DFT results

r2SCAN meta-GGA predicts that N_{As}–Ga_{As} in gallium arsenide (charge -2, Cs symmetry, local vibrational mode: the highest of 3) has a share of the mode's kinetic energy (on the defect's N) of 0.94, a share of the mode's kinetic energy (on a Ga 2.04 Å from the defect's N) of 0.03 and an angle of the motion from a ⟨111⟩ direction (for the defect's N) of 7 degrees.